{"compound": "Sr4CaCdPNBi2", "space_group": "P4mm, #99", "method": "DFT-r2SCAN", "formation energy [eV atom⁻¹]": -0.95}
{"compound": "Sb3Te2Se2", "space_group": "C2/m, #12", "method": "DFT (LDA)", "formation energy [eV atom⁻¹]": -0.11}
{"compound": "TaNbRu3Co3", "space_group": "P-4m2, #115", "method": "MACE-MPA-0 (machine-learned potential)", "formation energy [eV atom⁻¹]": -0.17}
{"compound": "SrAuCuSi2", "space_group": "I-4m2", "method": "DFT-HSE06", "remark": "doubtful: it includes the strain energy of another functional's geometry", "formation energy [eV atom⁻¹]": -0.41}
{"compound": "RuPtZnAl", "space_group": "F-43m", "method": "DFT-HSE06", "remark": "doubtful: it includes the strain energy of another functional's geometry", "formation energy [eV atom⁻¹]": -0.79}
{"compound": "ReI3", "space_group": "P21/m", "method": "SOGGA", "remark": "doubtful: it includes the strain energy of another functional's geometry", "formation energy [eV atom⁻¹]": -0.27, "lab value": "ReI3 (phase not stated): formation enthalpy -10 kJ/mol, or -0.0259 eV/atom (single crystal, 298 K)"}
{"compound": "ordered ZrIn0.5Al0.5", "space_group": "Pmmm, #47", "method": "SG4", "formation energy [eV atom⁻¹]": -0.41}
{"compound": "CuCl4", "space_group": "C2/m, #12", "method": "rev-vdW-DF2", "formation energy [eV atom⁻¹]": -0.42}